DFT results

- ordered Hf1.5Zr1.5AlC [Cm, monoclinic]: DFT-HSE06 theoretical band gap 0.00 eV